Calculated properties

According to r2SCAN meta-GGA, monoclinic WMoGeSi$_{3}$ (space group Cm, #8) has a N(E) within ~0.2 eV of E$_{F}$ of 0.077 states/eV per atom.
At the DFT (PBE) level, trigonal TaNb$_{2}$C$_{3}$ (space group P$\bar{3}$m1, #164) shows a cell volume per atom of 11.3 Å3/atom.
At the DFT (PBE) level, orthorhombic In$_{2}$Ga$_{2}$SeTe$_{3}$ (space group Pmm2, #25) (remark: doubtful: it includes the strain energy of another functional's geometry) shows a formation energy per atom of -0.27 eV atom⁻¹.
According to r2SCAN meta-GGA, trigonal ordered ZnS$_{0.5}$Se$_{0.5}$ (space group P3m1, #156) (under biaxial strain of +0.8% in the (0001) plane) has a computed band gap of 2.06 eV.
At the PET-OMAD-S (machine-learned potential) level, Zr2Cd (space group I4/mmm) (remark: without LO-TO splitting) shows a highest phonon wavenumber at q = 0 (without LO–TO splitting) of 167 cm⁻¹.
According to DFT (PBE), orthorhombic SrCo$_{2}$O$_{3}$ (space group Cmmm, #65) (under biaxial strain of +1.6% in the (010) plane) has a first-shell Co bond distance (max.) of 1.950 Å and an ε$_{zz}$ (z normal to the (010) plane) of -0.983 %.
According to DFT (PBE), hexagonal Pd$_{8}$In$_{3}$Sb (space group P$\bar{6}$m2, #187) has a calculated density of 10.58 g/cm³, a mean nearest-neighbour (NN) spacing of 2.713 Å, a unit-cell edge length a of 4.577 Å, a c-axis lattice parameter of 11.40 Å and a mean bond length between the Sb site and its 11 nearest neighbours of 2.862 Å.
At the r2SCAN meta-GGA level, L12 PdCu3 (space group Pm-3m) (remark: doubtful: it includes the strain energy of another functional's geometry) shows a formation energy per atom of -0.10 eV atom⁻¹.
At the DFT (PBE) level, cubic K$_{2}$SbNbO$_{6}$ (space group Fm$\bar{3}$m, #225) shows a cell volume per atom of 13.0 Å3/atom.
At the rev-vdW-DF2 level, Ru<sub>2</sub>Cl<sub>3</sub>Br<sub>3</sub> (space group Amm2, no. 38) (+1% [100] uniaxial strain) shows a first-shell Ru bond distance (max.) of 2.489 Å and an average lateral strain of -0.216 %.
At the MACE-MPA-0 (machine-learned potential) level, tetragonal PbSrNb$_{2}$O$_{6}$ (space group P4/mmm, #123) shows a cell volume per atom of 13.7 Å3/atom.
At the r2SCAN meta-GGA level, trigonal Cr$_{3}$NiBi$_{4}$ (space group P$\bar{3}$m1, #164) shows a N(E) within ~0.2 eV of E$_{F}$ of 0.434 states/eV per atom, a spin polarisation near the Fermi level of 57.57 % and a maximum spin magnetic moment on a single atom of 3.703 μB.
At the DFT (PBEsol) level, trigonal ordered W$_{0.5}$Mo$_{0.5}$N (space group P$\bar{3}$m1, #164) (under biaxial strain of +2% in the (0001) plane) shows a N(E) within ~0.2 eV of E$_{F}$ of 0.434 states/eV per atom, a mean Fermi velocity ⟨v$_{F}$⟩ of 7.246 10⁵ m/s, a strain energy of 16.33 meV/atom and a mean biaxial stress (tension positive) of 13.15 GPa.
At the rSCAN level, a two-dimensional (2D) nanosheet of GaSbSe$_{2}$Te (biaxial in-plane strain ε = +3%) (remark: doubtful) shows an ionization energy of 5.81 eV.
According to DFT (PBEsol), L12 Ni3Ge (space group Pm-3m) (remark: doubtful) has a N(E) within ~0.2 eV of E$_{F}$ of 0.478 states/eV per atom.
According to optB88-vdW, W2Mo2SSe7 (space group P3m1) (-2.4% biaxial strain in the (0001) plane) has a CBM effective mass of 0.55 m_e.